Relaxed structures from a DFT study of these cases:
- an O vacancy with added H near the interface of HfO2 on Si(001)
- an O vacancy near the interface of HfO2 on Si(001)

They can include metastable forms and reference structures, such as a clean host or a free molecule. Learned potentials proposed many of the starting structures, and made any amorphous part.

A periodic cell (H5Hf39O89Si104, charge +3), relaxed in HSE06:
237
Lattice="10.8885 0 0 0 10.8885 0 -0.3885 -0.5417 31.6355" pbc="T T T"
O 1.294 9.354 0.146
O 1.196 4.149 0.255
Si 7.613 8.352 0.399
Si 0.143 10.496 0.433
Si 5.319 10.665 0.42
Si 2.388 3.062 0.574
Si 7.418 3.17 0.749
Si 5.81 4.961 0.74
Si 10.869 5.177 0.666
Si 2.349 8.224 0.697
Si 1.217 1.316 1.709
Si 9.296 9.478 1.69
Si 6.501 1.314 1.822
Si 9.292 4.016 1.921
Si 3.953 4.108 1.94
Si 6.67 6.783 1.909
Si 3.891 9.491 1.89
Si 1.117 6.745 1.981
Si 7.985 -0.023 3.104
Si 2.537 0.02 3.19
Si 10.707 2.606 3.159
Si 5.261 8.123 3.233
Si 10.6 8.153 3.199
Si 5.198 2.647 3.272
Si 2.57 5.449 3.281
Si 8.041 5.465 3.291
Si 9.328 1.303 4.537
Si 1.175 4.022 4.534
Si 1.135 9.523 4.514
Si 6.646 9.518 4.526
Si 3.86 1.321 4.633
Si 6.613 4.056 4.557
Si 3.894 6.809 4.629
Si 9.363 6.806 4.653
Si 5.278 -0.035 5.916
Si 10.681 -0.032 5.913
Si 7.987 2.694 5.897
Si 5.26 5.415 5.939
Si 10.745 5.41 5.925
Si 2.5 8.179 5.913
Si 7.972 8.173 5.939
Si 2.512 2.704 5.952
Si 1.144 1.338 7.276
Si 6.625 1.341 7.279
Si 3.892 4.065 7.304
Si 9.351 4.06 7.253
Si 1.19 6.787 7.298
Si 6.62 6.798 7.277
Si 3.891 9.512 7.263
Si 9.339 9.512 7.304
Si 2.533 -0.01 8.607
Si 5.267 2.7 8.649
Si 10.698 2.716 8.628
Si 8.004 5.437 8.6
Si 5.242 8.147 8.62
Si 7.98 -0.01 8.655
Si 2.551 5.438 8.669
Si 10.703 8.145 8.651
Si 3.868 1.341 9.988
Si 9.348 1.37 9.992
Si 1.167 4.066 10.005
Si 6.651 4.096 9.967
Si 3.928 6.796 10.02
Si 9.347 6.769 10.002
Si 1.201 9.518 9.982
Si 6.59 9.507 9.987
Si 5.219 -0.018 11.342
Si 10.74 0.02 11.317
Si 8.018 2.769 11.334
Si 7.933 8.107 11.322
Si 2.526 2.707 11.364
Si 5.299 5.422 11.359
Si 10.723 5.433 11.381
Si 2.563 8.17 11.352
Si 9.332 9.513 12.55
Si 6.564 1.444 12.594
Si 3.918 4.064 12.695
Si 1.247 6.787 12.71
Si 1.17 1.368 12.759
Si 9.373 4.089 12.773
Si 6.626 6.756 12.778
Si 3.89 9.512 12.762
Si 7.955 0.05 13.775
Si 10.686 8.179 13.907
Si 2.538 0.019 14.12
Si 5.26 2.733 14.084
Si 2.651 5.432 14.1
Si 5.226 8.105 14.12
Si -0.125 2.771 14.166
Si 8.007 5.407 14.17
Si 9.206 1.346 15.239
Si 6.678 9.602 15.168
Si 1.135 9.468 15.341
Si 9.493 6.796 15.376
Si 3.934 1.352 15.503
Si 6.59 4.059 15.547
Si 1.33 4.121 15.553
Si 3.95 6.75 15.632
Si 8.19 8.397 16.41
Si 10.37 -0.213 16.46
Si 2.01 7.696 16.588
Si 5.465 0.013 16.691
Si 7.635 2.307 16.711
Si 0.371 5.938 16.699
Si 2.976 3.005 16.913
Si 5.2 5.236 17.099
O 9.259 9.544 17.168
O 6.509 1.182 17.318
O 7.194 7.771 17.502
O 4.107 4.045 17.634
O 10.619 0.556 17.922
H 8.305 2.831 17.927
H 2.163 8.224 17.978
O 4.822 9.973 17.954
O 0.033 5.54 18.243
O 2.502 2.338 18.366
O 5.884 5.782 18.507
H 5.636 1.696 18.761
Hf 5.999 8.147 19.001
Hf 9.27 10.334 19.179
Hf 0.981 1.427 19.391
O 7.45 9.559 19.374
O 1.56 10.287 19.444
O 3.854 7.695 19.511
Hf 3.457 9.638 19.558
O 5.262 1.72 19.669
O 8.221 1.043 19.8
O 10.638 2.934 19.811
Hf 10.163 4.942 19.931
O 8.702 6.342 19.927
Hf 3.786 3.189 20.208
O 10.016 8.847 20.254
Hf 6.915 5.279 20.421
O 8.407 3.878 20.457
O 2.417 4.591 20.512
O 5.234 9.636 20.519
O 10.506 0.468 20.746
O 6.607 7.319 20.711
Hf 6.547 0.332 20.772
O 4.919 4.821 20.846
O 2.232 1.913 20.94
Hf 3.197 6.54 21.145
Hf 9.175 2.128 21.293
Hf 8.51 7.905 21.316
O 1.509 7.682 21.529
Hf 0.778 9.635 21.46
O 2.87 10.118 21.482
O 0.328 5.318 21.572
O 7.569 9.842 21.909
O 7.3 1.82 22.046
O 4.083 2.825 22.201
O 4.418 7.531 22.266
Hf 1.597 3.809 22.363
O 6.875 5.124 22.424
O 5.238 0.307 22.531
O 9.139 6.37 22.49
O -0.271 2.833 22.564
Hf 3.22 0.8 22.74
O 10.11 8.73 22.789
O 3.065 5.371 22.905
Hf 5.614 8.974 22.866
Hf 0.177 6.769 23.077
O 1.051 -0.271 23.229
Hf 5.072 4.49 23.194
O 7.41 7.969 23.308
O 9.154 0.736 23.453
O 2.002 2.209 23.596
Hf 8.565 9.734 23.848
Hf 6.834 1.47 24.05
Hf 0.172 1.438 24.093
O 0.9 5.011 24.058
Hf 7.844 5.981 24.102
O 6.183 3.273 24.218
O 1.672 7.682 24.328
O 3.328 -0.308 24.442
O 6.65 10.338 24.436
O 5.75 5.968 24.544
O 4.95 8.559 24.759
O 9.972 6.635 24.875
Hf 2.678 5.936 24.993
O 3.743 4.181 25.086
O 8.583 4.406 25.24
Hf 1.672 9.533 25.311
O 5.105 1.389 25.506
O 0.276 2.826 25.525
O 0.743 0.375 25.763
O 7.953 1.476 25.776
Hf 10.551 4.768 25.815
O 8.873 9.588 25.763
O 7.683 7.044 25.869
Hf 4.806 10.303 25.904
Hf 5.704 7.242 26.159
Hf 4.354 2.946 26.507
O 3.686 6.824 26.494
O 1.466 5.636 26.554
Hf 9.459 7.734 26.647
O 0.371 8.681 26.702
O 3.081 9.513 26.767
Hf 7.828 3.24 26.887
O 5.965 4.099 26.896
O 6.206 9.168 27.037
Hf 8.036 -0.171 27.393
Hf 0.503 1.8 27.38
O 2.503 2.676 27.389
O 9.821 3.367 27.351
O 9.935 5.956 27.529
O 4.534 0.325 27.917
O 9.849 0.479 27.876
O 7.15 1.651 28.077
O 6.138 6.689 28.13
Hf 2.413 6.66 28.181
O 8.958 8.888 28.251
O 1.46 0.207 28.538
O 7.858 4.281 28.739
O 3.715 5.219 28.655
O 4.763 2.898 28.786
Hf -0.048 9.726 28.775
Hf 3.143 9.93 28.824
Hf 5.881 4.832 28.912
O 1.643 8.471 28.986
O 0.537 2.952 29.105
Hf 10.119 4.597 29.063
O 4.291 8.32 29.148
Hf 2.498 3.601 29.224
O 1.242 5.353 29.193
Hf 6.293 8.424 29.246
O 6.922 10.371 29.195
Hf 5.67 1.129 29.323
O 7.453 7.324 30.499
O 10.218 10.304 30.545
O 4.402 -0.132 30.581
O 2.776 2.394 30.775
O 5.369 4.835 30.802
H 7.204 2.297 30.885
O 9.788 5.119 30.92
H 2.615 7.014 31.17
O 6.025 8.958 31.537

A periodic cell (H5Hf39O89Si104, charge +3), relaxed in HSE06:
237
Lattice="10.8885 0 0 0 10.8885 0 -0.3885 -0.5417 31.6355" pbc="T T T"
O 1.306 9.348 0.153
O 1.226 4.164 0.268
Si 7.621 8.347 0.388
Si 0.147 10.478 0.448
Si 5.332 10.675 0.427
Si 2.406 3.057 0.576
Si 7.434 3.165 0.74
Si 5.821 4.955 0.743
Si 0.002 5.176 0.697
Si 2.364 8.218 0.693
Si 1.235 1.303 1.703
Si 9.31 9.453 1.696
Si 6.529 1.308 1.822
Si 9.312 3.995 1.924
Si 3.976 4.088 1.946
Si 6.693 6.771 1.905
Si 3.913 9.478 1.886
Si 1.148 6.739 1.995
Si 8.008 -0.04 3.102
Si 2.557 0.004 3.183
Si 10.729 2.584 3.157
Si 5.283 8.107 3.227
Si 10.621 8.137 3.205
Si 5.225 2.63 3.274
Si 2.598 5.43 3.285
Si 8.064 5.448 3.286
Si 9.359 1.276 4.534
Si 1.202 3.997 4.528
Si 1.162 9.504 4.511
Si 6.674 9.494 4.518
Si 3.889 1.296 4.625
Si 6.642 4.036 4.553
Si 3.927 6.785 4.627
Si 9.391 6.779 4.651
Si 5.309 -0.061 5.903
Si 10.712 -0.059 5.912
Si 2.541 2.676 5.943
Si 8.018 2.667 5.887
Si 5.291 5.388 5.935
Si 10.774 5.38 5.917
Si 7.999 8.147 5.932
Si 2.53 8.153 5.905
Si 9.386 4.026 7.241
Si 3.932 9.48 7.246
Si 1.182 1.306 7.27
Si 6.662 1.308 7.264
Si 3.924 4.031 7.295
Si 1.224 6.753 7.285
Si 6.654 6.765 7.271
Si 9.372 9.478 7.296
Si 2.581 -0.046 8.59
Si 8.013 -0.045 8.643
Si 5.304 2.662 8.631
Si 10.733 2.682 8.615
Si 8.043 5.401 8.588
Si 5.274 8.112 8.606
Si 10.738 8.107 8.637
Si 2.582 5.402 8.656
Si 6.69 4.053 9.944
Si 3.919 1.296 9.975
Si 9.389 1.329 9.976
Si 1.204 4.025 9.993
Si 9.391 6.725 9.991
Si 3.958 6.762 10.002
Si 1.253 9.473 9.953
Si 6.63 9.459 9.971
Si 5.262 -0.077 11.329
Si -0.086 -0.025 11.276
Si 2.571 2.661 11.339
Si 8.056 2.728 11.313
Si 5.337 5.386 11.321
Si 2.588 8.12 11.346
Si 7.979 8.064 11.306
Si -0.124 5.388 11.376
Si 9.418 9.456 12.505
Si 6.627 1.373 12.566
Si 1.224 1.312 12.73
Si 3.956 4.036 12.651
Si 1.281 6.734 12.723
Si 6.665 6.702 12.747
Si 3.925 9.453 12.749
Si 9.411 4.04 12.758
Si 8.079 0.006 13.724
Si 10.71 8.123 13.924
Si 5.298 2.686 14
Si 2.565 -0.049 14.111
Si -0.068 2.713 14.126
Si 2.7 5.377 14.099
Si 8.039 5.361 14.148
Si 5.26 8.033 14.094
Si 6.782 9.528 15.039
Si 9.316 1.282 15.232
Si 3.958 1.353 15.428
Si 9.485 6.758 15.4
Si 1.174 9.391 15.368
Si 6.631 3.961 15.47
Si 1.349 4.06 15.529
Si 4.013 6.669 15.648
Si 5.629 0.075 16.421
Si 8.164 8.35 16.458
Si 10.415 10.595 16.512
Si 2.04 7.593 16.602
Si 7.737 2.272 16.654
Si 0.37 5.86 16.687
Si 2.96 2.93 16.905
Si 5.262 5.061 17.057
O 6.676 1.083 17.185
O 9.239 9.51 17.192
H 4.043 9.565 17.169
O 4.883 9.858 17.549
O 4.076 3.978 17.609
O 7.141 7.775 17.566
H 8.384 2.823 17.87
O -0.218 0.449 17.994
H 2.177 8.112 17.99
O 0.015 5.465 18.231
O 2.473 2.294 18.367
O 6.067 5.405 18.438
Hf 5.892 8.34 18.985
O 7.27 9.803 19.246
Hf 9.17 10.375 19.184
O 3.949 7.536 19.439
Hf 1.037 1.344 19.475
O 1.644 10.253 19.674
O 8.243 1.126 19.831
O 5.266 1.891 19.861
O -0.193 2.903 19.896
Hf 10.206 4.906 19.957
O 8.725 6.314 19.97
Hf 3.811 3.14 20.133
Hf 6.917 5.271 20.319
O 9.857 8.887 20.275
O 5.028 9.876 20.255
Hf 3.187 9.204 20.417
O 8.436 3.892 20.482
O 2.351 4.576 20.513
Hf 6.434 0.5 20.65
O 6.574 7.353 20.597
O 10.48 0.468 20.841
O 4.845 4.921 20.8
O 2.286 1.931 20.984
Hf 3.287 6.342 21.032
O 1.65 7.864 21.232
Hf 9.137 2.159 21.351
Hf 8.447 7.829 21.357
O 0.366 5.392 21.606
Hf 0.538 9.677 21.613
O 7.503 9.825 21.865
O 7.226 1.897 22.041
O 4.214 7.982 22.012
O 2.526 10.28 21.996
O 3.99 2.971 22.294
Hf 1.599 3.807 22.381
O 6.788 5.185 22.386
O 5.226 0.279 22.529
O 10.609 2.878 22.617
O 9.092 6.271 22.553
O 10.005 8.583 22.734
Hf 3.317 0.981 22.849
O 3.118 5.509 22.914
Hf 5.653 9.067 22.922
Hf 5.068 4.506 23.241
Hf 0.124 6.724 23.153
O 7.403 7.974 23.336
O 9.015 0.88 23.455
O 1.895 2.165 23.636
O 0.492 10.425 23.577
Hf 8.595 9.798 23.802
Hf 6.886 1.52 24.052
O 0.931 5.012 24.093
Hf 7.777 5.96 24.11
Hf 0.066 1.489 24.198
O 6.252 3.351 24.265
O 1.622 7.716 24.297
O 6.697 10.392 24.414
O 3.198 -0.172 24.536
O 5.662 6.064 24.526
O 4.907 8.659 24.756
O 9.964 6.642 24.912
Hf 2.687 6.001 25
O 3.714 4.207 25.106
O 8.582 4.442 25.283
Hf 1.55 9.605 25.324
O 5.08 1.449 25.484
O 0.245 2.886 25.598
O 8.854 9.619 25.724
O 7.981 1.524 25.808
O 0.75 0.484 25.892
Hf 10.547 4.816 25.876
O 7.644 7.049 25.874
Hf 4.699 10.379 25.937
Hf 5.681 7.332 26.172
Hf 4.33 2.986 26.549
O 3.68 6.889 26.504
O 1.459 5.719 26.566
Hf 9.398 7.773 26.656
O 0.31 8.728 26.731
O 3.022 9.559 26.806
Hf 7.805 3.297 26.919
O 5.937 4.155 26.912
O 6.163 9.245 27.023
Hf 7.995 -0.115 27.377
O 2.474 2.747 27.438
O 9.794 3.422 27.417
Hf 0.472 1.855 27.461
O 9.913 6.015 27.561
O 4.473 0.407 27.927
O 9.799 0.522 27.916
O 7.095 1.7 28.07
O 6.114 6.758 28.128
Hf 2.396 6.724 28.195
O 8.888 8.932 28.242
O 1.41 0.255 28.618
O 3.696 5.285 28.679
O 4.745 2.961 28.8
O 7.824 4.342 28.763
Hf -0.093 9.762 28.784
Hf 3.1 9.976 28.846
Hf 5.856 4.899 28.924
O 1.61 8.517 29.003
Hf 10.103 4.662 29.106
O 6.884 -0.458 29.189
O 0.52 3.024 29.176
O 1.219 5.421 29.208
O 4.272 8.376 29.159
Hf 5.633 1.183 29.343
Hf 2.483 3.668 29.265
Hf 6.278 8.479 29.261
O 7.441 7.334 30.48
O 4.403 -0.104 30.6
O 10.182 10.278 30.569
O 2.79 2.408 30.773
O 5.35 4.854 30.814
H 7.214 2.293 30.874
O 9.788 5.148 30.972
H 2.623 7.011 31.16
O 6.039 8.969 31.531

A periodic cell (H4Hf39O90Si104), relaxed in r2SCAN:
237
Lattice="10.8885 0 0 0 10.8885 0 -0.3885 -0.5417 31.6355" pbc="T T T"
O 1.337 9.349 0.14
O 1.196 4.146 0.256
Si 7.641 8.379 0.364
Si 0.164 10.475 0.382
Si 5.365 10.71 0.41
Si 2.409 3.07 0.522
Si 10.871 5.186 0.632
Si 7.45 3.175 0.717
Si 5.833 4.969 0.703
Si 2.397 8.216 0.668
Si 1.238 1.31 1.658
Si 9.33 9.473 1.675
Si 6.54 1.334 1.825
Si 9.308 4.022 1.907
Si 3.979 4.101 1.907
Si 1.143 6.744 1.948
Si 6.698 6.791 1.875
Si 3.933 9.498 1.859
Si 8.018 -0.023 3.091
Si 10.73 2.599 3.127
Si 2.554 0.012 3.155
Si 5.286 8.121 3.209
Si 10.631 8.148 3.182
Si 5.221 2.655 3.264
Si 2.59 5.439 3.251
Si 8.054 5.467 3.275
Si 9.358 1.299 4.523
Si 1.195 4.012 4.511
Si 1.16 9.519 4.501
Si 6.67 9.512 4.508
Si 3.877 1.312 4.608
Si 6.631 4.06 4.555
Si 3.915 6.801 4.604
Si 9.386 6.8 4.636
Si 5.294 -0.046 5.9
Si 10.702 -0.041 5.906
Si 2.528 2.692 5.935
Si 8.008 2.684 5.888
Si 5.272 5.412 5.934
Si 10.761 5.395 5.91
Si 2.522 8.165 5.902
Si 7.99 8.165 5.927
Si 9.371 4.048 7.249
Si 1.165 1.328 7.272
Si 6.643 1.327 7.271
Si 3.904 4.051 7.296
Si 1.206 6.77 7.289
Si 6.636 6.792 7.272
Si 3.913 9.498 7.256
Si 9.354 9.5 7.298
Si 2.553 -0.026 8.602
Si 5.278 2.683 8.641
Si 10.714 2.698 8.63
Si 8.016 5.424 8.595
Si 5.257 8.132 8.626
Si 10.713 8.126 8.645
Si 7.992 -0.029 8.658
Si 2.559 5.417 8.67
Si 3.888 1.319 9.992
Si 9.364 1.349 9.998
Si 1.181 4.042 10.018
Si 6.661 4.08 9.959
Si 3.936 6.775 10.022
Si 9.355 6.752 10.006
Si 1.215 9.499 9.971
Si 6.602 9.488 10.004
Si -0.129 -0.01 11.322
Si 8.018 2.748 11.33
Si 7.946 8.086 11.344
Si 5.227 -0.039 11.364
Si 2.544 2.674 11.379
Si 5.307 5.395 11.362
Si 10.722 5.407 11.389
Si 2.563 8.149 11.351
Si 6.581 1.425 12.611
Si 9.354 9.493 12.57
Si 3.938 4.031 12.711
Si 1.241 6.768 12.71
Si 1.195 1.322 12.779
Si 9.365 4.057 12.779
Si 6.625 6.726 12.792
Si 3.883 9.483 12.775
Si 7.988 0.044 13.793
Si 10.688 8.146 13.943
Si 5.271 2.693 14.119
Si 2.647 5.412 14.082
Si 5.22 8.082 14.128
Si 2.543 -0.032 14.179
Si -0.126 2.724 14.155
Si 7.997 5.367 14.192
Si 6.684 9.592 15.137
Si 9.24 1.318 15.288
Si 9.47 6.764 15.398
Si 1.12 9.416 15.416
Si 1.312 4.09 15.503
Si 3.963 1.301 15.552
Si 6.595 4.02 15.594
Si 3.923 6.723 15.627
Si 8.113 8.34 16.419
Si 10.326 10.598 16.543
Si 1.983 7.617 16.648
Si 5.554 -0.018 16.736
Si 0.339 5.864 16.705
Si 7.683 2.29 16.776
Si 2.912 2.96 16.879
Si 5.143 5.201 17.092
O 9.179 9.482 17.185
O 6.637 1.104 17.316
O 6.976 7.647 17.311
O 4.03 4.016 17.559
O 5.002 9.887 17.948
O 10.585 0.425 18.006
H 8.382 2.835 17.966
H 2.161 8.051 18.052
O -0.016 5.415 18.216
O 2.348 2.321 18.274
O 5.732 5.756 18.519
Hf 5.971 7.999 19.017
Hf 9.223 10.23 19.292
Hf 0.989 1.397 19.447
O 7.712 8.982 19.387
O 1.668 10.293 19.524
O 3.904 7.888 19.561
Hf 3.672 9.998 19.688
O 10.569 2.839 19.768
O 8.572 6.15 19.828
O 8.08 0.899 19.864
O 4.325 1.061 19.911
O 5.969 3.014 20.012
Hf 10.109 4.86 19.957
Hf 3.935 3.169 20.186
O 10.11 8.743 20.288
Hf 6.824 4.957 20.426
O 2.476 4.557 20.467
O 8.499 3.777 20.641
O 5.485 9.727 20.605
O 6.513 7.129 20.729
O 10.481 0.377 20.768
Hf 6.242 0.897 20.754
O 4.81 5.06 21.034
O 2.082 1.968 21.053
Hf 3.333 6.617 21.12
Hf 8.379 7.851 21.155
Hf 9.205 2.01 21.366
O 0.345 5.28 21.529
Hf 0.855 9.581 21.462
O 1.518 7.648 21.562
O 2.948 10.071 21.618
O 7.624 9.899 21.867
O 7.305 1.942 22.164
O 4.044 2.882 22.221
Hf 1.66 3.812 22.268
O 4.417 7.67 22.313
O 9.137 6.353 22.399
O -0.227 2.828 22.543
O 6.898 4.948 22.476
O 5.241 0.472 22.626
Hf 3.196 0.871 22.728
Hf 5.697 9.115 22.735
O 10.184 8.742 22.837
O 3.033 5.437 22.917
Hf 0.16 6.77 22.985
O 1.072 -0.241 23.246
Hf 5.016 4.531 23.205
O 7.414 7.968 23.228
O 9.219 0.775 23.383
O 2.038 2.263 23.667
Hf 8.62 9.761 23.7
O 0.864 5.045 24.045
Hf 7.836 6.013 24
Hf 0.207 1.484 24.074
Hf 6.787 1.493 24.077
O 1.639 7.734 24.329
O 5.992 3.253 24.382
O 6.674 10.36 24.415
O 3.303 -0.247 24.477
O 5.727 5.997 24.497
O 4.968 8.595 24.737
O 9.936 6.662 24.823
Hf 2.619 5.996 24.934
O 3.667 4.243 25.076
O 8.548 4.425 25.197
Hf 1.66 9.582 25.251
O 0.252 2.865 25.527
O 5.131 1.343 25.576
O 7.998 1.518 25.749
O 8.866 9.622 25.69
O 0.728 0.405 25.781
Hf 10.518 4.809 25.753
O 7.653 7.049 25.825
Hf 4.789 10.28 25.878
Hf 5.676 7.261 26.081
Hf 4.382 2.998 26.395
O 1.413 5.664 26.532
O 3.663 6.836 26.475
Hf 9.411 7.777 26.556
O 0.353 8.712 26.717
Hf 7.8 3.293 26.831
O 3.059 9.492 26.77
O 5.941 4.191 26.88
O 6.233 9.204 27.034
Hf 8.014 -0.13 27.295
Hf 0.483 1.831 27.347
O 2.51 2.699 27.33
O 9.777 3.386 27.343
O 9.895 5.997 27.496
O 4.499 0.33 27.924
O 9.824 0.5 27.851
O 7.1 1.705 28.003
Hf 2.336 6.673 28.104
O 6.122 6.737 28.096
O 8.9 8.902 28.201
O 1.438 0.225 28.537
O 7.829 4.329 28.726
O 3.678 5.294 28.667
Hf -0.065 9.725 28.675
O 4.736 2.956 28.751
Hf 3.128 9.935 28.791
Hf 5.86 4.894 28.865
Hf 10.092 4.63 29.006
O 1.647 8.467 28.985
O 0.533 2.98 29.079
Hf 2.509 3.625 29.143
O 6.941 -0.439 29.175
O 1.202 5.373 29.168
O 4.387 8.45 29.23
Hf 6.37 8.483 29.162
Hf 5.64 1.17 29.263
O 7.492 7.356 30.473
O 10.211 10.24 30.502
O 4.434 -0.028 30.634
O 2.783 2.429 30.724
O 5.367 4.864 30.783
H 7.269 2.293 30.873
O 9.771 5.118 30.901
H 2.662 6.993 31.151
O 6.093 9.019 31.563

A periodic cell (H5Hf39O89Si104, charge +3), relaxed in r2SCAN:
237
Lattice="10.8885 0 0 0 10.8885 0 -0.3885 -0.5417 31.6355" pbc="T T T"
O 1.32 9.423 0.14
O 1.222 4.245 0.17
Si 7.67 8.444 0.354
Si 0.121 10.514 0.42
Si 5.386 10.761 0.403
Si 2.381 3.113 0.513
Si 10.854 5.225 0.607
Si 7.419 3.219 0.686
Si 5.808 5.025 0.71
Si 2.369 8.266 0.656
Si 1.208 1.364 1.651
Si 9.314 9.512 1.715
Si 6.536 1.382 1.82
Si 3.933 9.534 1.826
Si 9.3 4.047 1.876
Si 3.956 4.139 1.895
Si 1.116 6.788 1.929
Si 6.698 6.848 1.853
Si 7.998 0.023 3.103
Si 2.551 0.054 3.126
Si 10.708 2.639 3.125
Si 2.566 5.48 3.233
Si 8.052 5.507 3.246
Si 5.28 8.164 3.192
Si 10.623 8.177 3.194
Si 5.205 2.697 3.253
Si 9.348 1.337 4.525
Si 1.18 4.051 4.501
Si 6.626 4.101 4.532
Si 6.653 9.549 4.507
Si 1.162 9.558 4.484
Si 3.867 1.345 4.593
Si 3.904 6.837 4.581
Si 9.375 6.824 4.632
Si 5.278 -0.012 5.893
Si 10.699 -0.01 5.892
Si 2.517 2.723 5.917
Si 7.995 2.724 5.877
Si 5.262 5.447 5.912
Si 10.751 5.424 5.907
Si 2.517 8.199 5.886
Si 7.978 8.193 5.915
Si 9.362 4.075 7.243
Si 3.904 9.526 7.247
Si 1.16 1.357 7.257
Si 6.634 1.358 7.257
Si 3.897 4.08 7.274
Si 1.201 6.802 7.274
Si 6.625 6.82 7.258
Si 9.349 9.527 7.28
Si 2.542 0.001 8.589
Si 7.986 -0.003 8.639
Si 5.269 2.711 8.624
Si 10.707 2.721 8.617
Si 8.005 5.451 8.583
Si 5.249 8.159 8.614
Si 10.705 8.152 8.629
Si 2.555 5.442 8.65
Si 6.654 4.101 9.945
Si 3.882 1.342 9.974
Si 9.361 1.367 9.982
Si 1.176 4.066 9.999
Si 3.933 6.793 10.006
Si 9.348 6.777 9.989
Si 1.204 9.523 9.956
Si 6.6 9.512 9.987
Si 5.223 -0.017 11.345
Si 10.748 0.004 11.314
Si 8.018 2.768 11.309
Si 7.94 8.107 11.331
Si 2.554 8.166 11.325
Si 2.539 2.697 11.358
Si 5.305 5.416 11.35
Si 10.714 5.428 11.368
Si 6.588 1.441 12.589
Si 9.347 9.501 12.57
Si 3.935 4.048 12.693
Si 1.233 6.788 12.686
Si 3.88 9.489 12.745
Si 1.192 1.342 12.754
Si 9.357 4.08 12.761
Si 6.627 6.742 12.783
Si 7.974 0.052 13.788
Si 10.681 8.144 13.939
Si 2.537 -0.031 14.137
Si -0.134 2.741 14.125
Si 5.289 2.719 14.092
Si 2.64 5.434 14.055
Si 5.208 8.086 14.111
Si 8 5.386 14.192
Si 6.665 9.589 15.133
Si 9.232 1.343 15.264
Si 9.483 6.76 15.424
Si 1.129 9.419 15.39
Si 3.993 1.283 15.485
Si 1.292 4.124 15.472
Si 6.599 4.038 15.6
Si 3.907 6.733 15.618
Si 8.113 8.348 16.398
Si 10.334 -0.276 16.476
Si 5.567 -0.005 16.74
Si 2.919 2.945 16.726
Si 0.372 5.886 16.742
Si 1.995 7.65 16.662
Si 7.687 2.302 16.767
Si 5.14 5.233 17.09
O 9.152 9.533 17.173
O 6.651 1.105 17.337
O 7.016 7.693 17.381
O 4.041 3.967 17.585
O 10.626 0.43 17.967
H 8.382 2.839 17.966
O 5.009 9.917 18.02
H 2.189 8.103 18.062
O 2.404 2.269 18.16
O 0.106 5.426 18.291
O 5.667 5.833 18.552
Hf 5.956 7.974 19.021
Hf 9.188 10.288 19.196
Hf 0.95 1.457 19.338
O 7.665 9.05 19.49
O 1.778 10.406 19.645
O 10.54 2.898 19.698
Hf 3.909 3.131 19.686
O 8.694 6.244 19.739
O 3.893 7.972 19.661
Hf 3.767 10.084 19.69
O 8.087 0.949 19.88
O 4.555 1.091 19.922
O 5.819 3.435 19.96
Hf 10.224 4.93 20.014
O 10.17 8.846 20.132
Hf 6.926 5.022 20.405
O 3.325 4.829 20.51
O 8.545 3.886 20.638
O 10.503 0.46 20.734
O 2.163 2.361 20.744
O 6.548 7.082 20.732
O 5.398 9.702 20.816
Hf 6.366 0.69 20.91
Hf 8.509 7.814 21.063
Hf 3.256 6.781 21.228
Hf 9.243 2.111 21.326
H 2.528 0.735 21.366
O 0.792 5.309 21.39
Hf 0.721 9.66 21.481
O 1.585 7.834 21.62
O 2.773 -0.105 21.833
O 7.634 10.056 21.97
O 7.282 2.074 22.094
Hf 1.934 3.747 22.319
O 9.211 6.101 22.261
O 6.638 4.962 22.416
O 4.461 7.726 22.381
O -0.146 2.854 22.491
O 4.064 2.891 22.503
O 10.059 8.48 22.504
O 5.488 0.373 22.88
Hf 5.818 9.04 22.884
O 3.237 5.415 22.99
Hf 0.209 6.652 22.977
O 7.577 7.973 23.162
O 9.146 0.934 23.304
Hf 3.629 1.017 23.473
O 0.409 10.345 23.458
O 1.95 2.069 23.573
Hf 5.076 4.314 23.586
Hf 8.927 9.773 23.619
Hf 7.171 1.442 24.033
O 0.932 4.956 23.998
Hf 7.85 6.026 23.953
Hf 0.116 1.5 24.137
O 1.554 7.62 24.342
O 3.119 10.216 24.466
O 5.784 5.979 24.567
O 6.19 3.043 24.71
O 9.922 6.605 24.732
O 7.095 -0.412 24.758
O 5.157 8.704 24.804
Hf 2.642 5.929 24.997
O 8.515 4.443 25.114
O 3.702 4.136 25.232
O 4.443 1.266 25.368
Hf 1.437 9.463 25.367
O 0.316 2.871 25.546
O 9.265 9.55 25.548
O 8.379 1.615 25.711
Hf 10.502 4.764 25.749
O 7.661 7.123 25.729
O 0.769 0.431 25.821
Hf 4.544 10.229 26.067
Hf 5.702 7.255 26.17
O 3.644 6.896 26.449
O 1.369 5.641 26.517
Hf 9.401 7.71 26.572
Hf 4.397 2.865 26.675
Hf 7.671 3.344 26.721
Hf 7.94 -0.139 26.938
O 5.827 4.346 26.901
O 0.4 8.483 26.898
O 2.904 9.478 26.902
O 6.184 9.273 27.039
O 9.69 3.381 27.282
O 6.536 1.669 27.364
Hf 0.389 1.813 27.409
O 9.799 5.931 27.433
O 2.469 2.749 27.454
O 9.716 0.462 27.793
O 4.31 0.434 27.956
Hf 2.211 6.745 28.117
O 6.188 6.834 28.136
O 8.751 8.895 28.076
O 1.303 0.239 28.59
O 7.731 4.224 28.678
O 3.576 5.385 28.703
Hf -0.186 9.755 28.739
O 4.75 3.032 28.821
Hf 5.801 4.98 28.893
O 7.008 -0.223 29.016
Hf 9.965 4.603 29.002
Hf 3.055 9.973 28.988
O 0.413 3.012 29.097
O 1.059 5.445 29.126
O 1.624 8.513 29.119
Hf 5.619 1.201 29.236
Hf 2.375 3.722 29.222
O 4.471 8.615 29.182
Hf 6.483 8.633 29.173
O 7.579 7.465 30.45
O 10.097 10.225 30.53
O 4.438 0.039 30.607
O 2.728 2.431 30.693
H 7.171 2.315 30.816
O 5.341 4.96 30.792
O 9.699 5.121 30.879
H 2.614 7.041 31.125
O 6.146 9.118 31.476
